First-principles data

[PET-OMAD-S (machine-learned potential)] monoclinic Cd4Se2TeS [Pm, #6]: enthalpy of mixing ΔH_mix from the R3m end members Cd2SeTe and Cd2SeS = 9.118 meV/atom